transition-state theory on HSE06-D3(BJ)//r2SCAN+rVV10 predicts that the etch step (*O)3Si(OH) + HF(g) + H2O(g) → (*O)2SiF(OH) + *OH + H2O(g) (HF breaking the Si-O back bond, with H2O as the proton's relay) on amorphous SiO2 with 4.1 OH per nm² (at a site where one Si atom starts bonded to O at 1.60, O at 1.63, O at 1.64, O at 1.64 Å, 1.45 nm² cell) (remark: r2SCAN+rVV10 missed its lab check on barriers; a higher saddle may lie on the way; one patch of a glass that a learned potential made; one site of one small amorphous model; the products lie above the transition state; the surface is metastable, as it has a lower form) has a log10 of the rate constant of crossing the barrier in s⁻¹ (from the adsorbed state, 25 °C) of -7.8, a log10 of the rate constant of crossing the barrier in s⁻¹ (from the adsorbed state, 250 °C) of 1.0 and a log10 of the rate constant of crossing the barrier in s⁻¹ (from the adsorbed state, 600 °C) of 5.6.